{"compound": "ordered AlSb0.125As0.875", "space_group": "F-43m", "system": "Ta on the Al site (Ta_Al), an ordered alloy, on the 16e site with 4 As neighbours at a mean 2.48 Å", "method": "hybrid DFT (HSE06)", "lowest stable charge [e]": 0.00}
{"compound": "ordered GeSe0.25S0.75", "space_group": "P-1", "system": "Rh on the Ge site (Rh_Ge), an ordered alloy, on the 2i site with 2 S + 1 Se neighbours at a mean 2.48 Å", "method": "DD-RSH-CAM", "remark": "a lower state may be missing; a charge may not be stable; a further charge may be stable", "lowest stable charge [e]": -3}
{"compound": "Pb2ZrTiO6", "space_group": "R3m", "system": "Ir on the Ti site (Ir_Ti)", "method": "hybrid DFT (HSE06)", "lowest stable charge [e]": -5}
{"compound": "cubic SrTiO3", "space_group": "Pm-3m", "system": "Mn on the Sr site (Mn_Sr)", "method": "hybrid DFT (HSE06)", "remark": "this method missed its lab check", "lowest stable charge [e]": 0.00}
{"compound": "zircon-type ZrSiO4", "system": "Mo on the Zr site (Mo_Zr)", "method": "hybrid DFT (HSE06)", "remark": "the carriers may be the host's own; a charge may not be stable", "lowest stable charge [e]": -2}
{"compound": "stibnite Sb2S3", "space_group": "Pnma", "system": "Mo on Sb's site, on the 4c site with 5 S neighbours at a mean 2.70 Å", "method": "r2SCAN+rVV10 with HSE06 band edges", "remark": "the carriers may be the host's own; a further charge may be stable", "lowest stable charge [e]": -2}
{"compound": "FeSi-type RuSi", "system": "interstitial Ag atom (Ag_i)", "method": "r2SCAN with HSE06 band edges", "remark": "a lower state may be missing; a further charge may be stable; this method missed its lab check", "lowest stable charge [e]": -1}
{"compound": "ordered Mg0.25Zn0.75Se", "space_group": "P-43m", "system": "interstitial Ti atom (Ti_i), an ordered alloy", "method": "r2SCAN with HSE06 band edges", "remark": "a lower state may be missing; a further charge may be stable", "lowest stable charge [e]": 0.00}
{"compound": "3R-MoS2", "space_group": "R3m", "system": "K on Mo's site", "method": "DD-RSH-CAM", "remark": "a charge may not be stable", "lowest stable charge [e]": -3}
{"compound": "rock-salt PbS", "system": "interstitial Ru atom (Ru_i)", "method": "DD-RSH-CAM", "remark": "a lower state may be missing; a further charge may be stable; this method missed its lab check", "lowest stable charge [e]": 0.00}
{"compound": "2H-MoSe2", "space_group": "P63/mmc", "system": "Au on Mo's site", "method": "DD-RSH-CAM", "remark": "a charge may not be stable; a further charge may be stable", "lowest stable charge [e]": -1}
{"compound": "normal spinel MgAl2O4", "system": "Re on the Al site (Re_Al)", "method": "r2SCAN with HSE06 band edges", "lowest stable charge [e]": -2}
{"compound": "ordered Ga0.25Al0.75P", "space_group": "P-43m", "system": "Na on the Al site (Na_Al), an ordered alloy", "method": "DD-RSH-CAM", "lowest stable charge [e]": -2}
{"compound": "polar orthorhombic HfO2", "space_group": "Pca2_1", "system": "Zr on the Hf site (Zr_Hf)", "method": "DD-RSH-CAM", "remark": "the carriers may be the host's own; a charge may not be stable; a further charge may be stable", "lowest stable charge [e]": -4}